DFT results

formula & symmetry & functional & calculated VBM–CBM gap [eV] \\
\hline
Pb7S2SeTe4 & R3m & PBEsol & 0.38 \\